DFT results

| Formula | Symmetry | System | Theory | Remark | Result |
|---|---|---|---|---|---|
| CoSi2 | Fm-3m | free-standing 1.13 nm thick (110) film, 6 atomic layers, with 5 N atoms/nm² adsorbed in an ordered layer on the top face, 300 K, current along [001] | r2SCAN | not checked against measurements; the adsorbed layer is unstable against desorbing as molecules | G_ball/W 5.60 G₀/nm; Sharvin conductance per unit area 0.385 ×10¹⁵ S/m²; ballistic G/A as a fraction of the bulk value 0.485; conductivity relative to bulk at the same constant relaxation time 0.215; ballistic conductance normalised by that of the bare film for the same transport direction 1.02 |
| Ru₂Al₃ | #139 | free-standing 2.14 nm thick (001) film, 15 atomic layers, both faces Al-terminated and cut 1.26 Å above the next Ru layer, 300 K, current along [010] | RPBE on rescaled r²SCAN geometries | not checked against measurements | G_ball/W 13.3 G₀/nm; Sharvin conductance per unit area 0.474 ×10¹⁵ S/m²; ballistic G/A as a fraction of the bulk value 0.992; conductivity relative to bulk at the same constant relaxation time 1.04 |